Simulation summary

GeV2S4 in P-3m1, No. 164, (10-12) face | r2SCAN meta-GGA | surface formation energy: 0.6 J/m²
MgTi5Cr6Ge6 in Amm2, (231) surface | r2SCAN meta-GGA | surface formation energy: 1.6 J/m²
Co3MoN4 in P-43m, (331) surface | r2SCAN meta-GGA | surface formation energy: 1.6 J/m²
MnNi2Ga3 in P-3m1, No. 164, (0001) face | r2SCAN meta-GGA | surface formation energy: 1.2 J/m²
beta-KSiH3, (001) face | r2SCAN meta-GGA | surface formation energy: 0.2 J/m²
ScRe2Os2B3C2 in P63/mmc, No. 194, (20-21) face | r2SCAN meta-GGA | surface formation energy: 2.9 J/m²
Ca5P3 in C2/m, No. 12, (110) face | r2SCAN meta-GGA | surface formation energy: 0.8 J/m²
Mg3V7Si5O20 in C2/m, No. 12, (001) face | r2SCAN+U | surface formation energy: 1.9 J/m²
Pd2PtCuHg2 in P3m1, No. 156, (0001) face | r2SCAN meta-GGA | surface formation energy: 1.0 J/m²
V8GaC4 in C2/m, No. 12, (31-1) face | r2SCAN meta-GGA | surface formation energy: 2.5 J/m²
Tl6Se2S in P-3, No. 147, (0001) face | r2SCAN+rVV10 | surface formation energy: 0.2 J/m²
TcNi2B2 in Pmmn, No. 59, (013) face, treated as non-magnetic | r2SCAN meta-GGA | surface formation energy: 2.6 J/m²
CdMnGeO4 in P4122, No. 91, (001) face | r2SCAN+U+rVV10 | surface formation energy: 1.1 J/m²
Ca2Y2MnFeZr2O12 in Cc, No. 9, (11-1) face | r2SCAN meta-GGA | surface formation energy: 1.3 J/m²
MnPdZn in P4/mmm, No. 123, (110) face | r2SCAN meta-GGA | surface formation energy: 1.5 J/m²
Ba2SiTe4 in P21/m, (11-2) surface | r2SCAN meta-GGA | surface formation energy: 0.3 J/m²
Ag5(BF4)2F4 in P-1, No. 2, (010) face | r2SCAN meta-GGA | surface formation energy: 0.2 J/m²
Ti2BS in P63/mmc, (10-11) surface | DFT (PBEsol) | surface formation energy: 2.1 J/m²
TiTa2W2B4C3 in P-6m2, No. 187, (10-11) face | r2SCAN meta-GGA | surface formation energy: 3.7 J/m²
Mn3Sn in Pm-3m, No. 221, (221) face | r2SCAN meta-GGA | surface formation energy: 1.2 J/m²
Ti2P in Pnnm, No. 58, (010) face | r2SCAN meta-GGA | surface formation energy: 2.3 J/m²
Cu2Sb-type MnAlGe in P4/nmm, (111) surface | r2SCAN meta-GGA | surface formation energy: 1.2 J/m²
TaOI2Br in C2/m, (10-1) surface | r2SCAN+rVV10 | surface formation energy: 0.1 J/m²
PCl5 in P4/nmm, No. 129, (001) face | r2SCAN+rVV10 | surface formation energy: 0.2 J/m²